PtH2Cl6 in C2/c, no. 15 was studied in r2SCAN+rVV10, where its cohesive energy with spin-orbit coupling equals 2.62 eV/atom.